[DFT-PBEsol] Ga2NP [P3m1], C_{N}, substitution level 1/9: DOS within ~0.4 eV of E_F = 0.101 states/eV per atom
[BLYP] Pd3B [Pnma]: DOS within ~0.4 eV of E_F = 0.372 states/eV per atom
[SCAN] FeLiP [P4/nmm] (remark: doubtful): DOS within ~0.4 eV of E_F = 0.455 states/eV per atom
[RPBE] NiCoSi4 [R-3m], Sn_{Si} (10-fold site), substitution level 1/16: DOS within ~0.4 eV of E_F = 0.222 states/eV per atom